formula & space group & system & functional & remark & result \\
\hline
dialuminum triselenide & Cmc2$_1$ & - & r2SCAN+D3(BJ) & - & electron band mass 0.52 m_e \\
In$_4$AlP$_3$As$_2$ & I$\bar{4}$m2 & - & DFT (PBEsol) & doubtful: it relaxed to a cell whose proportions differ from the given one's by over 8% & V/N 25.4 Å3/atom \\
FeSn$_4$(101) slab & P4/mcc & 4.2 Å thick & DFT (PBEsol) & - & electronic density of states near the Fermi level (within about 0.2 eV) 0.662 states/eV per atom; spin polarization near the Fermi level -34.72 %; maximum local spin moment 1.735 Bohr magnetons \\
Cd$_4$Zn$_2$S$_5$Se & P3m1 & Au incorporated on the Cd sublattice (Au$_\text{Cd}$) (site 1 of 4), 1 out of 12 & hybrid DFT (HSE06) & - & theoretical gap between the highest occupied and lowest unoccupied levels 0.000 eV \\
SrCaMgPSb & Cmc21 & - & HSE12s & - & theoretical bandgap 1.43 eV \\
CdRhF$_6$ & R$\bar{3}$ & neutral O interstitial (O$_\text{i}$), 32 atoms/cell & r2SCAN+D3(BJ) & - & cell spin magnetic moment 4 Bohr magnetons; maximum local spin moment 0.638 Bohr magnetons \\
Sc$_2$Pd$_3$Au$_4$ & C2/m & - & r2SCAN+rVV10+SOC & - & theoretical bandgap 0.00 eV \\
Ca$_2$Mg$_3$La & P4/mmm & - & vdW-DF-cx & - & electronic density of states near the Fermi level (within about 0.4 eV) 0.935 states/eV per atom \\
tetragonal AlBiHfPt$_2$Zr & I$\bar{4}$, no. 82 & - & DFT (PBEsol) & - & electron band mass 0.67 m_e \\
SrCo2N2 & I4/mcm & (101) surface, 12.1 Å film & DFT (PBEsol) & - & theoretical bandgap 0.00 eV \\
Pd$_2$Cu$_2$InSn(100) slab & I4mm & 5.6 Å thick & DFT (r2SCAN) & - & nearest-neighbor distance averaged over all atoms 2.616 angstrom; film thickness (nucleus to nucleus) 3.960 angstrom; smallest interatomic separation 2.539 angstrom \\
Ta4Pt4Si3Ge & Cm & - & DFT (PBEsol) & - & polycrystalline longitudinal elastic wave velocity v$_l$ 4.693 km/s; polycrystalline transverse sound velocity 2.412 km/s; Θ$_D$ (elastic) 323.5 K \\
Al$_8$C$_3$N$_4$ & R$\bar{3}$m & - & vdW-DF3-opt2 & - & electronic density of states near the Fermi level (within about 0.4 eV) 0.086 states/eV per atom \\
TlCuBiCl6 & C2 & - & GAM & - & net spin moment 0.11 μB per atom \\
BiInSb2Te6 & Pm & sheet, 1 layer & DFT-LDA & doubtful & E$_{vac}$ − E$_{VBM}$ 5.07 eV \\
FrCuO(100) slab & Cmcm & 15.2 Å thick & r2SCAN+D4 & - & theoretical bandgap 0.80 eV \\
La$_2$Ir$_4$CuGa$_3$ & P$\bar{4}$m2 & - & r2SCAN+SOC & - & electronic density of states near the Fermi level (within about 0.4 eV) 0.447 states/eV per atom \\
Ta$_6$Cr$_5$Mn(001) slab & Immm & 13.0 Å thick & HISS & - & electronic density of states near the Fermi level (within about 0.2 eV) 0.704 states/eV per atom \\
In$_7$GaP$_5$As$_3$ & P3m1 & neutral In vacancy defect (v$_\text{In}$) (site 2 of 7), 48 atoms/cell & EV93 & - & theoretical gap between the highest occupied and lowest unoccupied levels 0.000 eV \\
CuSe2 & P63/mmc & (0001) surface, 9.7 Å film & hybrid DFT (HSE06) & doubtful: it includes the strain energy of another functional's geometry & specific surface energy 0.91 J/m2 \\
Pb$_3$Sn$_2$Se$_5$(11$\bar{2}$0) slab & R$\bar{3}$m & 4.3 Å thick & HSE12 & - & E$_{vac}$ − E$_{VBM}$ 5.14 eV \\
Ge3SSeTe & Cm & - & DFT (r2SCAN) & - & theoretical bandgap 0.42 eV \\
Cu6InGa & P-6m2 & neutral In-on-Cu antisite (site 2 of 2), 24-atom cell & optB86b-vdW & - & electronic density of states near the Fermi level (within about 0.4 eV) 0.299 states/eV per atom \\
Zr3Pt2Se10 & C2/m & - & PET-MAD-S 1.6+D3(BJ) (machine-learned potential) & - & heat of formation -1.10 eV/atom \\